formula & case & method & remark & result \\
\hline
SiO$_{2}$/Al$_{0.25}$Ga$_{0.75}$N structure with polar interfaces & N atom (bonded to 1 Si at 1.74 Å, 1 Al at 2.00 Å and 2 Ga at 2.02 to 2.05 Å; bonded to the added Si; 1.3 Å into the Al0.25Ga0.75N from the interface at the metal face (0001) of Al0.25Ga0.75N) at a Ga dangling bond (backed by three N) with Si in place of the Ga (charge +2; 1.6 Å into the Al0.25Ga0.75N from the interface at the metal face (0001) of Al0.25Ga0.75N) in a stack & r2SCAN ΔSCF on HSE06 geometries & atoms' shifts narrowly missed their lab check; one small model of the interface & core-level N 1s binding-energy shift (relative to the mean line inside the Al0.25Ga0.75N without the defect) 1.45 eV \\
(100) surface of Si$_{0.5}$Ge$_{0.5}$ with each dimer capped by OH at silicon and H at germanium, the groups alternating sides along the row & N atom (bonded to 2 C and Hf; one of 3 alike) of intact adsorbed Hf(NMe2)4, θ = 0.82 nm⁻² & r2SCAN ΔSCF on r2SCAN+rVV10 geometries & not checked against measurements; one random arrangement of the alloy; at best metastable, as a reacted form is lower & core-level N 1s binding-energy shift (relative to N bonded to 2 C and Hf in gaseous Hf(NMe2)4) -0.60 eV; initial-state part of the N 1s shift (relative to N bonded to 2 C and Hf in gaseous Hf(NMe2)4) 0.45 eV; final-state (screening) part of the N 1s shift (relative to N bonded to 2 C and Hf in gaseous Hf(NMe2)4) -1.05 eV \\
bare Co(0001) & N atom (in C6H18N3Ti; bonded to 2 C and Ti; one of 2 alike) of the adsorbed product of the step Ti(NMe2)4 → Ti(NMe2)3* + NMe2*, coverage 1.19 per nm² & RPBE ΔSCF on r2SCAN+rVV10 geometries & not checked against measurements; the product may have lower forms; the hole is probably overscreened in this small cell & core-level N 1s binding-energy shift (relative to N bonded to 2 C and Ti in gaseous Ti(NMe2)4, after adding the adsorbate-free surface's work function) -0.14 eV \\
amorphous HfO2 with 6.7 OH per nm² & N atom (bonded to 2 C and Mo; accepting an H bond from O) of intact adsorbed Mo(NMe2)4, coverage 0.84 per nm² & HSE06 ΔSCF on r2SCAN+rVV10 geometries & not checked against measurements; one small patch, and a learned potential made the glass; a lower magnetic state wasn't used; at best metastable, as a reacted form is lower & core-level N 1s binding-energy shift (relative to N bonded to 2 C and Mo in gaseous Mo(NMe2)4) -0.88 eV \\